Simulation summary

compound  space group  case  measured  functional  result
pyrochlore Y₂Ti₂O₇  Fd3̄m  -  formation enthalpy -3874 kJ/mol, or -3.65 eV/atom (298 K)  r2SCAN+U  formation energy from the elements -3.68 eV atom⁻¹
CaAcAl intermetallic  P6₃/mmc  (213̄0) facet  -  r²SCAN  work function 2.80 eV
hafnium zirconium iridium nitride (Hf₂ZrIrN)  Cmcm  -  -  r²SCAN  bulk modulus 194 GPa
barium gallium tantalum oxide (Ba₄GaTaO₈)  Cmmm  -  -  r²SCAN  elongation ratio of the Wulff shape 1.097; equilibrium morphology flatness 1.48; dominant facet family's share of the equilibrium crystal shape (ECS) area 43 %; area-averaged γ of the equilibrium crystal shape (ECS) 0.70 J m⁻²; formation energy of a 5 nm nanoparticle -2.888 eV atom⁻¹; sphericity of the equilibrium crystal shape 0.86
AgCuGeTe₃  P2₁/m  -  -  r2SCAN+rVV10  shear modulus μ 20 GPa; E 52 GPa
(1 1 3)-oriented GeAsTe₂ surface  P4/mmm  -  -  r²SCAN  r2SCAN energy change on adsorption of H₂O without dissociation -0.35 eV
TiCu₃ intermetallic  Fm3̄m  -  -  r2SCAN+rVV10  volume per atom 12.5 A^3/atom
Ca₂Pt₂Ag intermetallic  Immm  -  -  r²SCAN  volume per atom 21.6 A^3/atom